Computed values

Compound  Space group  System  Theory  Remark  Result
one V atom on suspended single-layer 1H-WS2 with one O substituting for S on the upper side  -  -  RPBE on r2SCAN+rVV10 geometries  the same calculation in r2SCAN+rVV10 missed its lab check  binding energy (at its deepest site, against the free atom, positive if bound) 1.55 eV; energy relative to the free atom (at the transition state for passing through) 1.79 eV; energy relative to an adatom on the pristine sheet (at its deepest site) 0.00 eV; energy relative to an adatom on the pristine sheet (at the transition state for passing through) 3.34 eV
a regular Si-N bond near the interface of Si2N2O on Si(001)  -  2.2 Å into the amorphous Si2N2O from interface 1, total charge 0, reaction: Si-N + H2 → Si-H + H-N  hybrid DFT (HSE06)  one path at one site in one model; the top is that of the reactants' approach, before the bond breaks; not checked against measurements  energy of the transition state relative to the neutral site alone and H2 in the gas 1.66 eV
uptake of dissolved H3PO4 by the aqueous [VO2(H3PO4)(H2O)3]⁺ cation to form [VO(H2PO4)(H3PO4)(OH)(H2O)2]⁺ with loss of one H2O  -  ligand, in any protonation state: phosphate  r2SCAN-D4/SMD//B3LYP-D4 with no outer waters  not checked against measurements, and ωB97M-V/SMD's mean absolute error on binding constants is 9.3 log units  log10 of the equilibrium constant at 25 °C 5.5
aqueous reaction [Y(H2O)8]3+ + C2H4O7P24- ⇄ [Y(C2H4O7P2)(H2O)4]- + 4 H2O  -  ligand, in any protonation state: 1-hydroxyethane-1,1-diphosphonate  r2SCAN-D4/SMD//B3LYP-D4 with no outer waters  the same calculation in ωB97M-V/SMD missed its lab check; the method's mean absolute error on like measurements is 10.1 log units  log10 of the binding constant at 25 °C 34.9
vapor-phase ligand metathesis of RhCl3 with SiH2Cl2 giving RhHCl2 and SiHCl3  -  -  PW6B95-D3(BJ)//ωB97X-D3(BJ)  not checked against measurements; DFT didn't confirm the whole path; a ground state's spin is unsure; part of the path wasn't followed, so the barrier may be higher  transition-state enthalpy at 298 K (relative to the separated reactants, triplet path) -40.7 kJ/mol
interstitial oxygen near the interface between amorphous SiO2 and monolayer MoS2  -  0.2 Å into the monolayer MoS2 from interface 1, bonded to 1 S at charge 0, bonded to 1 S at charge -2  HSE06+D3(BJ)  one site in one model; shallow levels aren't counted  stable charge across the gap of monolayer MoS2 0.00 e
S_1 on clean GaN(10-10)  -  -  HSE06//r2SCAN+rVV10  the same calculation in r2SCAN+rVV10 missed its lab check on barriers; assumes that the spin changes freely along the path  hopping diffusion barrier in the easiest direction 1.524 eV; hopping diffusion barrier in the second easiest direction 1.556 eV
reaction Rh(EtCp)(chd)* → Rh(chd)* + (EtCp)* on Rh(211) precovered with 11.2 H per nm²  -  1.78 nm² cell, chd: 1,3-cyclohexadiene  RPBE//rev-vdW-DF2  the saddle has no imaginary mode on a rigid slab; an earlier saddle may be higher; it binds differently on the clean surface; the clean surface's value is doubtful  energy of the transition state less that on the clean surface, both relative to the gas 1.06 eV
vacuum-separated ZrO2 (101) slab containing 8 cation planes and constructed from the non-centrosymmetric orthorhombic structure (space group Pca2_1)  -  polar axis c, with 1 × (O added as a peroxide) on each face per 37 Å² cell  r2SCAN+rVV10  not checked against measurements; includes the effect of the field from its faces' net charge; the bare film is only metastable; it may have no barrier to the lower form; only metastable  energy change from the bare film (per O added as a peroxide, taking up O2, negative if favorable) -0.061 eV
Re (rhenium)  P6_3/mmc, No. 194  interstitial nitrogen, most stable site, N next to 6 Re, N taken from NH3 with release of H2  PBEsol on rescaled r2SCAN geometries  the same calculation in r2SCAN missed its lab check on heats of solution  solution energy (without zero-point energy) 1.21 eV; solution energy (with zero-point energy from r2SCAN) 0.81 eV
2H-MoS2 (P63/mmc) with Hf on 4.17% of the Mo sites (7.7×10²⁰ cm⁻³)  -  bulk layered crystal, periodic array of neutral dopants, at the undoped r2SCAN+rVV10 lattice, no spin-orbit coupling  r2SCAN on r2SCAN+rVV10 geometries  not checked against measurements; its carriers just fill a band of the ordered array, and might be free in a random alloy  calculated change in the band gap on doping (between the host-like band edges) -0.075 eV
4H-silicon carbide  -  boron dopant on a silicon site paired with a germanium dopant on a silicon site, 4H polytype, charge -1, on the Si site with 4 C at 1.89 to 1.90 Å, atom: Ge with 4 C at 1.96 to 1.98 Å, part of the defect  r2SCAN ΔSCF  such values missed their lab check  core-level Ge 2p binding-energy shift (relative to Ge on Si's site at charge 0) -0.51 eV; initial-state part of the Ge 2p shift (relative to Ge on Si's site at charge 0) -0.50 eV; final-state (screening) part of the Ge 2p shift (relative to Ge on Si's site at charge 0) -0.01 eV
Si2H6 adsorbed on the I-precovered Si-terminated C54-TiSi2(111) surface (5.9 I/nm²)  -  1.36 nm² cell  RPBE//rev-vdW-DF2  the layer has a lower arrangement that the search missed; a rough estimate, and no saddle  energy to press the molecule through the layer, relative to the gas 0.52 eV
bond-breaking step CH3OH* → CH3O* + hydrogen adatom on ruthenium (0001) with a preadsorbed CH2CHCHCH2 density of 2.0 nm⁻²  -  1.02 nm² cell  RPBE//rev-vdW-DF2  -  reverse activation barrier from the separately adsorbed products 1.19 eV
HfZrO4  Pc  Sr on Hf's site next to Sr on Hf's site, polar orthorhombic phase, Hf and Zr in alternate (001) planes, charge -1, spin 1/2, about C1 symmetry, nucleus: Hf with 7 O at 2.03 to 2.22 Å, 2.11 Å from the atom with the most spin  DD-PBE0 on HSE06 geometries  this charge is never the stable one; the isotropic part lacks core polarization  isotropic ¹⁷⁷Hf hyperfine coupling a -23.3 MHz; axial ¹⁷⁷Hf hyperfine coupling b (A∥ = a + 2b) -0.76 MHz
Sc-V co-doped m-HfO2 (P21/c), 9.38 cat% Sc and 9.38 cat% V  -  stress-free, one quasi-random Hf26Sc3V3O64 cell  hybrid DFT (HSE06)  -  mean static permittivity (at fixed strain) 20.8; lowest principal static permittivity (at fixed strain) 15.4; middle principal static permittivity (at fixed strain) 21.6; highest principal static permittivity (at fixed strain) 25.3
gaseous IrCp(CO)(NCMe)  -  name: (acetonitrile)(carbonyl)(cyclopentadienyl)iridium  B2GP-PLYP-D3(BJ)//ωB97X-D3(BJ)  not checked against measurements; the ion may have a lower form  adiabatic electron affinity 0.49 eV
short-circuited VN(111)/Ga0.67Sc0.33N(0001)/VN(111) capacitor with a wurtzite film and V-terminated electrodes  -  8 cation planes thick, ordered alloy with zigzag chains of the rarer cation, rock-salt VN strained to fit the film, single domain  HSE06 band edges on the r2SCAN+rVV10 line-up  this method missed its lab check; an interface reacted; rough, as the potential in the film isn't linear  electron barrier (interface that the polarization points away from) 1.49 eV; electron barrier (interface that the polarization points toward) 1.54 eV; hole barrier (interface that the polarization points away from) 2.77 eV; hole barrier (interface that the polarization points toward) 2.72 eV
one Ca atom on free-standing monolayer 1H-MoTe2 with two Te vacancies, one in each face and as close as they can be  -  -  HSE06+rVV10 on r2SCAN+rVV10 geometries  the same calculation in r2SCAN+rVV10 missed its lab check  binding energy (at its deepest site, against the free atom, positive if bound) 3.43 eV; energy relative to the free atom (at the transition state for passing through) -2.63 eV; energy relative to an adatom on the pristine sheet (at its deepest site) -2.04 eV; energy relative to an adatom on the pristine sheet (at the transition state for passing through) -1.24 eV
o-hafnium oxide  Pca2_1, No. 29  tantalum dopant on a hafnium site paired with a zirconium dopant on a hafnium site, charge 0, spin 1/2, about C1 symmetry, nucleus: Hf with 7 O at 2.04 to 2.25 Å, 3.52 Å from the atom with the most spin  r2SCAN on HSE06 geometries  the electron may be partly the host's own  net spin on the atom (in its Voronoi cell) 0.003 electrons
hydroxylated cubic bixbyite In2O3(111) with 3.4 bridging OH groups per nm²  -  reaction O-H* + GaCl3 → O-GaCl2* + HCl (first ligand exchange), 1.78 nm² cell  r2SCAN+rVV10  other bonds change too; the saddle covers only part of the step  zero-point correction to the activation barrier (from the adsorbed state) -0.09 eV; zero-point correction to the transition-state energy (relative to the separated reactants) -0.04 eV
(0001) surface of β-Si3N4 terminated by F (6.0 nm⁻²) and NH (6.0 nm⁻²)  -  etch step (*N)2SiF2 + HCl(g) → (*N)SiClF2 + *NH (HCl breaking the Si-N back bond; once the site has reacted with 1 HF; the site also has a dative bond to *NH2), 1.50 nm² cell  HSE06-D3(BJ)//r2SCAN+rVV10 with a ωB97M-V cluster correction  r2SCAN+rVV10 missed its lab check on barriers; other bonds change too  reverse barrier 3.00 eV
SiCl4 adsorbed on Si-terminated TaSi2(10-12) precovered with 15.7 F per nm²  -  1.53 nm² cell  rev-vdW-DF2  the surface itself rearranges; the layer rearranges into a lower form than its reference; the layer has a lower arrangement that the search missed; the search may have missed a lower arrangement of the layer; may include a further rebuilding of the surface  net Bader charge on the adsorbate 0.03 e; work function change on adsorption -0.03 eV; highest harmonic wavenumber of the adsorbate 594 cm-1
entrance-channel complex of the gas-phase Zn(C2H5)2 + O → Zn(CH3CH)(C2H5) + OH abstraction  -  triplet  ωB97X-D3(BJ)  -  C-H distance (bond that the reaction breaks) 1.10 Å; C-H Mayer bond order (bond that the reaction breaks) 0.95; O-H distance (bond that the reaction forms) 3.43 Å; O-H Mayer bond order (bond that the reaction forms) 0.00
a shorted capacitor of polar (Pca21) Hf0.5Zr0.5O2 (111) between Pt(111) electrodes  -  6 cation planes thick, ordered alloy, fcc Pt strained to fit the film, abrupt single-domain model, polarization counted from cubic fluorite, with 1/2 O added and 1/2 H added for each outermost cation at its top interface, polarized toward the top interface  TASK on r2SCAN+rVV10 geometries  not checked against measurements; an electrode reconstructed; an electrode reconstructed in the reference capacitor  shift of the top interface's electron barrier from the stoichiometric interface's 0.40 eV
interstitial H in amorphous In-W oxide (In:W = 5:1)  -  165-atom sample no. 4  r2SCAN + transition-state theory  a learned potential made the glass; not checked against measurements  ratio of the proton's diffusivity to the deuteron's (at 100 °C) 1.4; ratio of the proton's diffusivity to the deuteron's (at 200 °C) 1.4; ratio of the proton's diffusivity to the deuteron's (at 300 °C) 1.4; ratio of the proton's diffusivity to the deuteron's (at 400 °C) 1.4
[GeF(OH)2]⁻(aq)  -  trigonal pyramidal, singlet  ωB97M-V/SMD//B3LYP-D4 with no outer waters  -  Wiberg bond order from Ge to F 0.51; lowest Wiberg bond order from Ge to hydroxide 0.69; highest Wiberg bond order from Ge to hydroxide 0.72
Si2N2O  Cmc21  Mn on Si's site, charge +1, spin 1, about C1 symmetry, nucleus: N with 1 Mn at 1.76 Å and 2 Si at 1.76 Å, 1.76 Å from the atom with the most spin, the higher in isotropic coupling's size of 2 such  DD-PBE0 on HSE06 geometries  the sign means little, as η is near 1  quadrupole coupling eQVzz/h of ¹⁴N 1.88 MHz
BN  F-43m  Si on B's site next to Si on B's site, in its lowest form at each charge  DD-r2SCAN  the pair may not be bound; not checked against measurements  lowest principal value of the elastic dipole (positive if it expands the crystal) (charge +2, Fermi level at the valence band top) 35.1 eV; middle principal value of the elastic dipole (positive if it expands the crystal) (charge +2, Fermi level at the valence band top) 35.5 eV; highest principal value of the elastic dipole (positive if it expands the crystal) (charge +2, Fermi level at the valence band top) 35.6 eV
interstitial O in amorphous In-Zn oxide (In:Zn = 1:1)  -  at a site where it rests at charge 0 as a peroxide ion, with O bonded to Zn at 1.99 Å, Zn at 2.16 Å, In at 2.21 Å, and O bonded to Zn at 2.12 Å, Zn at 2.19 Å, In at 2.30 Å  HISS  a learned potential made the glass; not checked against measurements, and a related check on crystals missed; a single hole may be bound too weakly; one site in one model; includes a lasting rearrangement of the glass  transition level below conduction band (0/-1) 0.78 eV; transition level below conduction band (-1/-2) 1.50 eV; transition level above valence band (-1/-2) 1.45 eV
otherwise clean Si0.5Ge0.5(001)-(2×1) coherently strained to Si (−2.0% strain)  -  reaction SnH2* → SnH* + H* (decomposition of an adsorbed fragment; the group's H moves to a surface Ge atom that is bonded to its site) bridging neighbouring atoms of two dimers in one row (Si and Si), 2.36 nm² cell  rev-vdW-DF2//r2SCAN+rVV10  r2SCAN+rVV10 missed its lab check on barriers; a state with two lone dangling bonds may have a lower, spin-polarized form; one random arrangement of the alloy  activation barrier 0.51 eV; reverse barrier 0.68 eV
interstitial Cl in amorphous In-Ga-Zn oxide (In:Ga:Zn = 2:1:1)  -  charge -1, as a chloride ion, with Cl bonded to Zn at 2.30 Å, In at 2.74 Å, In at 2.85 Å  DFT (r2SCAN)  a learned potential made the glass  highest harmonic wavenumber of the defect's atoms, with the host held 253 cm-1; Bader charge of that Cl -0.67 e